{"formula": "aqueous cleavage of the Si-O bond of SiF2-O in the ring SiF2O(SiH2O)3 (a cluster model of SiO2) by HF2⁻", "case": "extra explicit waters: 3, etchant: 1 M, mechanism: associative", "xc": "PBE0-D3(BJ)/SMD//B3LYP-D4", "remark": "this method missed its lab check", "TS4 Gibbs energy ΔG referenced to the separate reactants at 25 °C (Si–O bond rupture) [kJ mol⁻¹]": 14.5, "G(product complex) − G(separated reactants) at 25 °C [kJ mol⁻¹]": -7.6}
{"formula": "H₃PO₄-mediated Ge–O bond scission in the GeO₂ model cluster Ge(OH)F₂-OGe(OH)₃ in water", "case": "extra explicit waters: 3, etchant: 1 M, mechanism: associative", "xc": "ωB97M-V/SMD//B3LYP-D4", "remark": "this method missed its lab check; in ωB97M-V/SMD it lies below a neighboring minimum, so is no barrier from that side", "ΔG‡ of TS4 measured from the separated reactants at 25 °C (step with 2 H transfers) [kJ mol⁻¹]": -2.9}
{"formula": "water attack on the SiN_x model cluster Si(NH₂)₂F-NHSiH₃ in the aqueous phase with rupture of the Si–N bond", "case": "neat H₂O, associative path, 3 added explicit H₂O", "xc": "r²SCAN-D4/SMD//B3LYP-D4", "remark": "this method missed its lab check; in ωB97M-V/SMD it lies below a neighboring minimum, so is no barrier from that side", "Gibbs free energy of the fourth transition state (H transfer) relative to the separated reactants at 25 °C [kJ mol⁻¹]": 4.6}
{"formula": "aqueous cleavage of the Si-O bond of Si(OH)2F-OSi(OH)3 (a cluster model of SiO2) by water (helped by NH4⁺)", "case": "extra explicit waters: 3, etchant: 1 M, mechanism: associative", "xc": "PBE0-D3(BJ)/SMD//B3LYP-D4", "remark": "this method missed its lab check; in ωB97M-V/SMD it lies below a neighboring minimum, so is no barrier from that side", "TS4 Gibbs energy ΔG referenced to the separate reactants at 25 °C (Si–O bond rupture) [kJ mol⁻¹]": 52.0}
{"formula": "the aqueous oxidation of the In-As bond of In(OH)2(H2O)-AsH2 (a cluster model of InAs) by H2O2 with H3O⁺", "case": "3 further explicit waters, etchant at 1 mol/L, its parts already together, multistep oxidation", "xc": "LC-ωPBE-D3(BJ)/SMD//B3LYP-D4", "remark": "this method missed its lab check; the vibrations don't confirm a saddle; includes the metal's uptake of water; the metal may hold too few waters", "TS4 Gibbs energy ΔG referenced to the separate reactants at 25 °C (In–As bond rupture) [kJ mol⁻¹]": -312.9}
{"formula": "Ge–Si bond oxidation in Ge(SiH₃)(OH)₂-SiH₃ (SiGe model cluster) by aqueous HO₂⁻", "case": "stepwise oxidation mechanism, 3 additional explicit waters, etchant concentration 1 mol/L", "xc": "ωB97M-V/C-PCM//B3LYP-D4", "remark": "this method missed its lab check", "Gibbs energy of the fourth transition state relative to the separated reactants (Ge-O forms and O-O breaks, 25 °C) [kJ/mol]": 7.8, "G(product complex) − G(separated reactants) at 25 °C [kJ mol⁻¹]": -471.3}
{"formula": "Si-N cleavage reaction in silicon nitride wet etching by aqueous HF₂⁻ (model cluster Si(NH₂)₂F-NHSiH₃)", "case": "extra explicit waters: 2, etchant: 1 M, mechanism: associative", "xc": "DLPNO-CCSD(T)/CBS//B3LYP-D4 plus ωB97M-V/SMD solvation", "remark": "this method missed its lab check; in ωB97M-V/SMD it lies below a neighboring minimum, so is no barrier from that side", "Gibbs free energy of the fourth transition state (H transfer) relative to the separated reactants at 25 °C [kJ mol⁻¹]": 12.6}
{"formula": "NH₃-mediated Si–O bond scission in the SiO₂ model cluster SiF₃-OSiH₃ in water", "case": "extra explicit waters: 3, etchant: 1 M, mechanism: associative", "xc": "DLPNO-CCSD(T)/CBS//B3LYP-D4 plus ωB97M-V/SMD solvation", "remark": "this method missed its lab check", "TS4 Gibbs energy ΔG referenced to the separate reactants at 25 °C (Si–O bond rupture) [kJ mol⁻¹]": 32.4, "G(product complex) − G(separated reactants) at 25 °C [kJ mol⁻¹]": 14.1}
{"formula": "the aqueous cleavage of the Si-N bond of SiF3-N(SiH3)2 (a cluster model of silicon nitride) by water (helped by HF)", "case": "3 further explicit waters, etchant at 1 mol/L, associative path", "xc": "r²SCAN-D4/SMD//B3LYP-D4", "remark": "this method missed its lab check; in ωB97M-V/SMD it lies below a neighboring minimum, so is no barrier from that side", "Gibbs free energy of the fourth transition state (H transfer) relative to the separated reactants at 25 °C [kJ mol⁻¹]": -28.1}
{"formula": "Si-N cleavage reaction in silicon nitride wet etching by aqueous H₂F₃⁻ (model cluster Si(NH₂)₂(OH)-NHSiH₃)", "case": "extra explicit waters: 3, etchant: 1 M, mechanism: associative", "xc": "ωB97M-V/C-PCM//B3LYP-D4", "remark": "this method missed its lab check; in ωB97M-V/SMD it lies below a neighboring minimum, so is no barrier from that side", "Gibbs free energy of the fourth transition state (H transfer) relative to the separated reactants at 25 °C [kJ mol⁻¹]": -21.0}
{"formula": "Ge-Si bond oxidation by H₂O₂ + F⁻ (aqueous, SiGe cluster model Ge(SiH₃)(OH)₂-SiH₃)", "case": "3 extra explicit H2O, preassociated etchant at 1 mol/L, multistep oxidation", "xc": "PBE0-D3(BJ)/SMD//B3LYP-D4", "remark": "this method missed its lab check", "Gibbs energy of the fourth transition state relative to the separated reactants (Ge-O forms, O-O breaks and 2 H transfers, 25 °C) [kJ/mol]": 67.1, "G(product complex) − G(separated reactants) at 25 °C [kJ mol⁻¹]": -435.7}
{"formula": "the aqueous cleavage of the Si-N bond of Si(NHSiH3)2(NH2)-NH2 (a cluster model of silicon nitride) by water (helped by H2PO4⁻)", "case": "3 further explicit waters, etchant at 1 mol/L, associative path", "xc": "LC-ωPBE-D3(BJ)/SMD//B3LYP-D4", "remark": "this method missed its lab check; in ωB97M-V/SMD it lies below a neighboring minimum, so is no barrier from that side", "Gibbs free energy of the fourth transition state (H transfer) relative to the separated reactants at 25 °C [kJ mol⁻¹]": -18.1}